We ran DFT (PBEsol) on AgGaSTe in P3m1 and found that its average volume per atom is 20.6 A^3/atom.

When a sheet of WSSe (two layers, turned 180°, S over a hollow) is calculated with DFT-LDA, the interlayer binding energy of the bilayer is 0.154 J m-2.